formula	space group	method	orbital moment of the most magnetic atom in r2SCAN [μB]
VCoAsTe	P3m1, trigonal	r2SCAN with spin-orbit coupling in second variation	-0.049
Fe3Rh7	Cmmm, orthorhombic	r2SCAN with spin-orbit coupling in second variation	0.049
MnReCl6	P-31m, trigonal	r2SCAN with spin-orbit coupling in second variation	0.008
LuCo2	P63/mmc, hexagonal	r2SCAN with spin-orbit coupling in second variation	0.093
CrMoF6	R-3	r2SCAN with spin-orbit coupling in second variation	-0.025
MnNi	Pnma, orthorhombic	r2SCAN with spin-orbit coupling in second variation	0.010
FeTcF7	P-1, triclinic	r2SCAN with spin-orbit coupling in second variation	0.022